- anatase TiO2 with 2 Y for Ti and 1 O vacancy in 16 formula units, lowest arrangement found, stress-free, space group P1, the ideal anatase cell's axes a ≤ b: PBEsol on r2SCAN+rVV10 geometries (remark: not checked against measurements; the anatase cell is probably only metastable) average yttrium Born charge along a 4.29 e, average Born effective charge of Y along the b axis 3.89 e, average c-axis Born charge of yttrium 4.40 e, average titanium Born charge along a 6.22 e, average Born effective charge of Ti along the b axis 5.84 e, average c-axis Born charge of titanium 5.35 e
- Y-substituted SrTiO3 perovskite (2 Y replacing Ti, 1 O vacancy, 8-f.u. cell), lowest arrangement found, stress-free, space group P1, pseudocubic axes a ≤ b ≤ c: PBEsol on r2SCAN+rVV10 geometries (remark: not checked against measurements) average yttrium Born charge along a 4.53 e, average Born effective charge of Y along the b axis 4.43 e, average c-axis Born charge of yttrium 4.76 e, average oxygen Born charge along a -2.68 e, average Born effective charge of O along the b axis -2.76 e, average c-axis Born charge of oxygen -2.58 e
- perovskite-type SrTiO3 in which yttrium replaces 1 of the titanium atoms and fluorine replaces 1 of the oxygen atoms in 4 formula units, lowest arrangement found, stress-free, space group P1, pseudocubic axes a ≤ b ≤ c: PBEsol on r2SCAN+rVV10 geometries (remark: not checked against measurements) average yttrium Born charge along a 4.75 e, average Born effective charge of Y along the b axis 3.86 e, average c-axis Born charge of yttrium 5.02 e, average oxygen Born charge along a -2.96 e, average Born effective charge of O along the b axis -2.55 e, average c-axis Born charge of oxygen -2.76 e
- perovskite-type SrTiO3 in which yttrium replaces 1 of the titanium atoms and fluorine replaces 1 of the oxygen atoms in 8 formula units, lowest arrangement found, stress-free, space group P1, pseudocubic axes a ≤ b ≤ c: PBEsol on r2SCAN+rVV10 geometries (remark: not checked against measurements) average yttrium Born charge along a 4.98 e, average Born effective charge of Y along the b axis 5.00 e, average c-axis Born charge of yttrium 3.91 e, average oxygen Born charge along a -2.96 e, average Born effective charge of O along the b axis -2.92 e, average c-axis Born charge of oxygen -2.73 e